Computed values

Q: What does r2SCAN give for Cs4CdAs2 (R-3m)?
A: The formation energy is -0.56 eV/atom.

Task: estimate the SOGGA result for Cs2RbBiF6 (Fm-3m).
Answer: formation energy -2.62 eV/atom

Task: estimate the PBEsol result for Na2CuSbS4 (I-42m).
Answer: formation energy -0.53 eV/atom

Task: estimate the SCAN result for ordered Al0.5Ga0.5P0.75As0.25 (No. 156) (remark: doubtful: it includes the strain energy of another functional's geometry).
Answer: formation energy -0.56 eV/atom

Q: What does r2SCAN give for GaCd2AgSe4 (No. 8)?
A: The formation energy is -0.60 eV/atom.

Q: What does HSE06 give for Nb3WCo2Ge3 (Amm2) (remark: doubtful)?
A: The formation energy is -0.34 eV/atom.

Q: What does MACE-MPA-0 (machine-learned potential) give for Ti4Mn2Ir4NiPtAl4 (I-42m)?
A: The formation energy is -0.81 eV/atom.

Q: What does rev-vdW-DF2 give for LiFeI4 (P2/m) (spins ferromagnetic)?
A: The formation energy is -0.75 eV/atom.

Task: estimate the r2SCAN result for ordered HgSn0.5Si0.5P2 (No. 39).
Answer: formation energy -0.03 eV/atom

Task: estimate the vdW-DF-cx result for MoZr3C4 (No. 166) (remark: doubtful: it includes the strain energy of another functional's geometry).
Answer: formation energy -0.75 eV/atom

Task: estimate the r2SCAN result for Fe8VHf3 (No. 160) (remark: doubtful).
Answer: formation energy -0.18 eV/atom

Q: What does PET-MAD-S 1.6 (machine-learned potential) give for AlIn5Sb6 (No. 21)?
A: The formation energy is -0.24 eV/atom.

Q: What does r2SCAN give for BeZnO2 (I-42d)?
A: The formation energy is -2.29 eV/atom.

Q: What does r2SCAN+rVV10 give for CuGeOS (No. 129)?
A: The formation energy is -0.57 eV/atom.

Task: estimate the MACE-MPA-0 (machine-learned potential) result for GaFe4Hf3 (No. 166).
Answer: formation energy -0.29 eV/atom

Task: estimate the TM result for ZrKTe2 (No. 160).
Answer: formation energy -1.03 eV/atom

Q: What does HSE06 give for ordered Hf0.25Zr1.75N2O (No. 44)?
A: The formation energy is -2.27 eV/atom.

Q: What does rev-vdW-DF2 give for RhSBr (P3m1)?
A: The formation energy is -0.61 eV/atom.

Task: estimate the r2SCAN+D3(BJ) result for Sn3HfSSe7 (No. 156).
Answer: formation energy -0.73 eV/atom

Task: estimate the PBEsol result for SnK2Br6 (No. 87).
Answer: formation energy -1.33 eV/atom
In experiments on SnK2Br6 (phase not stated), the formation enthalpy is -1218 kJ/mol, or -1.4026 eV/atom (298 K).

Task: estimate the HSE06 result for Al4Ga2Sb5P (No. 156) (remark: doubtful: it includes the strain energy of another functional's geometry).
Answer: formation energy -0.28 eV/atom

Q: What does SOGGA give for Zn2Ir2La (No. 139)?
A: The formation energy is -0.28 eV/atom.

Task: estimate the PET-OMat-S (machine-learned potential) result for W3Ti2Ta3 (No. 71).
Answer: formation energy -0.04 eV/atom

Task: estimate the r2SCAN result for ordered W0.5Mo0.5IrNi2 (No. 38).
Answer: formation energy -0.13 eV/atom